Simulation summary

Q: What does r2SCAN+rVV10 give for Hf0.5Zr0.5O2:Si (6.25 cat%) in the monoclinic P21/c phase (epitaxially strained to the (001) plane of the polar phase at 0% biaxial strain, in its own lowest-energy orientation, single Hf15Zr15Si2O64 SQS) (remark: the monoclinic phase is strongly distorted)?
A: The mean Bader net atomic charge on silicon is 3.30 e, the mean Bader net atomic charge on hafnium is 2.72 e, the mean Bader net atomic charge on zirconium is 2.68 e and the mean Bader net atomic charge on oxygen is -1.37 e.